Calculated properties

ordered In₀.₂₅Sc₀.₂₅Al₀.₅N in I4̄, No. 82 | DFT (PBEsol) | mean long-wavelength refractive index: 2.451 | birefringence n_∥ − n_⊥ relative to the optic axis: -0.054
alpha-AlLiO₂ | DFT (PBEsol) | mean long-wavelength refractive index: 1.764 | birefringence n_∥ − n_⊥ relative to the optic axis: -0.053 [observed: AlLiO2 (phase not stated): refractive index 1.624 (at 589 nm, in the basal plane)]